At the r²SCAN+U level, La2CoMnO6 in P21/c shows an energy separation to the next conduction band at the CBM of 1.39 eV, a smallest energy separation to the next band among states near the valence band maximum of 0.00 eV, an effective hole mass mh* along the direction of smallest mass of 0.89 m₀, an effective hole mass mh* along the direction of largest mass of 1.52 m₀, an absolute VBM offset between spin channels of 0.10 eV and a separation ΔE between the top valence band and the next lower band at the hole band edge of 0.01 eV.

At the DFT (r2SCAN) level, LuTa7O19 in P-6c2 shows a computed VBM–CBM gap of 3.81 eV.